First-principles data

crystal & case & theory & remark & frequency of the lowest phonon-scattering resonance, sharp or broad, determined from scattering phase shifts [THz] \\
\hline
cassiterite (stannic oxide) & Fe atom occupying a Sn lattice site (Fe_{Sn}), q = +1, spin state 2S = 3 & r2SCAN + T-matrix & not checked against measurements; the defect's scattering is probably a little low; a charged defect's resonance can depend on the cell's size; leaves out scattering by the defect's spin or reorientation; the change in the bonds probably reaches beyond the atoms calculated & 6.1 \\
4H-silicon carbide & W atom occupying a Si lattice site (W_{Si}), polytype 4H, Si k-site, defect charge +1, spin S = 1/2 & PBEsol (partly with r2SCAN force constants) + T-matrix & not checked against measurements; the defect's scattering is probably a little low; a charged defect's resonance can depend on the cell's size; leaves out scattering by the defect's spin or reorientation; rough, as its electronic state depends on the k-points; the force constants are rough; sensitive to a small gap between the defect's levels & 1.9 \\